Crystal; Symmetry; Functional; Maximum magnetic moment on an individual atom [Bohr magnetons]; μ0M [T]; FM stabilisation energy against the most favourable competing order [meV per magnetic atom]
CrNiO4; Cmcm; r2SCAN+U; 1.67; 0.00; -6